{"compound": "amorphous-phase InGaZnO4", "system": "In atom (bonded to 6 O; 3.76 Å from the defect) at interstitial H (charge -1; as a hydroxyl; nearest metals Zn at 2.4 Å, Ga at 2.4 Å, Zn at 2.7 Å, In at 3.1 Å and In at 3.3 Å)", "method": "LAK on r2SCAN geometries", "remark": "such values missed their lab check, which had only other elements; a learned potential made the glass; metals trap two of the electrons, and in HSE06 such forms are almost never as stable as charge +1; includes a lasting rearrangement of the glass", "¹¹⁵In quadrupolar coupling constant C_Q [MHz]": -261}